Computed values

PBEsol on HSE06 geometries predicts that a substitutional Se impurity at the O site in m-ZrO2 (charge +3, spin 1/2, on the O site with 3 Zr at a mean 2.09 Å, about C1 symmetry, nucleus: Zr with 7 O at 2.03 to 2.30 Å and 1 Se at 3.54 Å, 3.54 Å from the atom with the most spin) (remark: this charge is never the stable one) has a spin density integrated over the atom's Voronoi cell of 0.006 electrons.
DFT-HSE06 gives a pair made of a substitutional Si impurity at the Hf site and a substitutional Y impurity at the Hf site in ferroelectric orthorhombic HfO2 (charge 0, spin 1/2, about C1 symmetry, nucleus: Hf with 7 O at 1.99 to 2.24 Å, 1.99 Å from the atom with the most spin) (remark: a lower, rearranged state exists; the electron may be partly the host's own) a spin density integrated over the atom's Voronoi cell of -0.015 electrons, a s-orbital spin population in the atom's PAW sphere of -0.001 electrons, a spin-up minus spin-down p occupation in the atom's PAW sphere of -0.001 electrons and a d contribution to the site's PAW-sphere spin magnetisation of -0.014 electrons.
PBEsol on HSE06 geometries predicts that a pair made of a substitutional N impurity at the O site and a substitutional P impurity at the Si site in ZrSiO4 (I4_1/amd) (charge +1, spin 1/2, about Cs symmetry, nucleus: P with 3 O at 1.54 Å and 1 N at 1.63 Å, part of the defect, 1.63 Å from the atom with the most spin) has a spin density integrated over the atom's Voronoi cell of 0.012 electrons.
r2SCAN on HSE06 geometries predicts that B on Si's site next to Y on Hf's site in HfSiO4 (I41/amd) (charge -1, spin 1/2, about Cs symmetry, nucleus: Hf with 8 O at 2.06 to 2.45 Å, 2.2 Å from the atom with the most spin) has a spin density integrated over the atom's Voronoi cell of -0.004 electrons.
DD-PBE0 on HSE06 geometries predicts that a substitutional Ni impurity at the Si site in Si2N2O (Cmc2_1) (charge 0, spin 2, about C1 symmetry, nucleus: Ni with 1 O at 1.77 Å and 3 N at 1.84 to 1.90 Å, part of the defect and with the most spin) has a spin density integrated over the atom's Voronoi cell of 2.090 electrons.
r2SCAN on HSE06 geometries gives a pair made of a substitutional Zn impurity at the Ga site and a P vacancy in zinc-blende GaP (F-43m) (charge +1, spin 1/2, about C3v symmetry, nucleus: Ga with 4 P at 2.36 to 2.39 Å, 3.68 Å from the atom with the most spin, mean of 6 alike) (remark: this charge is never the stable one) a spin density integrated over the atom's Voronoi cell of 0.007 electrons.
DD-PBE0 on HSE06 geometries predicts that a substitutional Mn impurity at the La site in hexagonal La2O3 (P-3m1) (charge +2, spin 1, about C3v symmetry, nucleus: La with 7 O at 2.32 to 2.85 Å, 3.43 Å from the atom with the most spin, mean of 3 alike) has a spin density integrated over the atom's Voronoi cell of 0.004 electrons.
r2SCAN on HSE06 geometries gives a pair made of a substitutional C impurity at the O site and K in an interstitial position in α-quartz SiO2 (charge 0, spin 1/2, about C1 symmetry, nucleus: C with 3 Si at 1.82 to 1.84 Å, part of the defect and with the most spin) a spin density integrated over the atom's Voronoi cell of 0.813 electrons.
DD-PBE0 on HSE06 geometries predicts that a pair made of a substitutional Al impurity at the Si site and a substitutional Cl impurity at the C site in 4H-SiC (P6_3mc) (4H polytype, charge +1, spin 1/2, on the hexagonal site of C and the hexagonal site of Si, about Cs symmetry, nucleus: Si with 3 C at 1.83 Å, 1 Cl at 2.48 Å and 3 Si at 2.62 to 2.64 Å, with the most spin) has a spin density integrated over the atom's Voronoi cell of 0.291 electrons.
DD-PBE0 on HSE06 geometries gives Zn on Al's site next to Zr on Al's site in alpha-Al2O3 (R-3c) (charge -1, spin 1/2, about C1 symmetry, nucleus: Zr with 6 O at 1.96 to 2.23 Å, part of the defect and with the most spin) a spin density integrated over the atom's Voronoi cell of 0.709 electrons.
r2SCAN on HSE06 geometries gives Sb on Sn's site next to a vacancy of Sn in rutile SnO2 (P42/mnm) (charge -2, spin 1/2, about C1 symmetry, nucleus: Sn with 6 O at 2.04 to 2.09 Å, 3.98 Å from the atom with the most spin) (remark: not fully relaxed) a spin density integrated over the atom's Voronoi cell of -0.001 electrons.
PBEsol on HSE06 geometries gives a pair made of a substitutional Fe impurity at the Ga site and a substitutional In impurity at the Ga site in wurtzite GaN (charge 0, spin 5/2, about Cs symmetry, nucleus: Fe with 4 N at 1.95 to 1.98 Å, part of the defect and with the most spin) a spin density integrated over the atom's Voronoi cell of 3.820 electrons.
DFT-HSE06 gives a pair made of substitutional Au and Cr in an interstitial position in diamond cubic Si (Fd-3m) (charge +1, spin 1, about C3v symmetry, nucleus: Cr with 9 Si at 2.49 to 2.77 Å and 1 Au at 2.59 Å, part of the defect and with the most spin) (remark: may be spin-contaminated) a spin density integrated over the atom's Voronoi cell of 3.714 electrons, a s-orbital spin population in the atom's PAW sphere of 0.029 electrons, a spin-up minus spin-down p occupation in the atom's PAW sphere of 0.030 electrons and a d contribution to the site's PAW-sphere spin magnetisation of 3.505 electrons.
DFT-HSE06 gives Zn on Y's site in cubic Y2O3 (Ia-3) (charge +1, spin 1, on the Y site with 6 O at a mean 2.28 Å, about C2 symmetry, nucleus: Y with 6 O at 2.23 to 2.36 Å, 2.36 Å from the atom with the most spin, mean of 2 alike) (remark: a lower, rearranged state exists) a spin density integrated over the atom's Voronoi cell of -0.006 electrons, a s-orbital spin population in the atom's PAW sphere of -0.001 electrons, a spin-up minus spin-down p occupation in the atom's PAW sphere of -0.004 electrons and a d contribution to the site's PAW-sphere spin magnetisation of -0.007 electrons.
DD-PBE0 on HSE06 geometries gives Cr on Si's site in zinc-blende SiGe (F-43m) (an ordered alloy, charge 0, spin 1, about Td symmetry, nucleus: Si with 4 Ge at 2.39 to 2.40 Å, 3.92 Å from the atom with the most spin, mean of 12 alike) (remark: may be spin-contaminated) a spin density integrated over the atom's Voronoi cell of -0.013 electrons.
DFT-HSE06 predicts that a substitutional Tc impurity at the Ga site in β-Ga2O3 (charge +2, spin 1, on the Ga site with 6 O at a mean 2.00 Å, about C1 symmetry, nucleus: Tc with 6 O at 1.84 to 2.05 Å, part of the defect and with the most spin) has a spin density integrated over the atom's Voronoi cell of 1.594 electrons, a s-orbital spin population in the atom's PAW sphere of 0.007 electrons, a spin-up minus spin-down p occupation in the atom's PAW sphere of 0.005 electrons, a d contribution to the site's PAW-sphere spin magnetisation of 1.545 electrons and an atomic f spin population ρf (PAW sphere) of 0.002 electrons.